First-principles data

compound, space group, method, formation enthalpy [eV/atom]
tetragonal Pb4SSe3, "P4/mmm, tetragonal", PBE, -0.56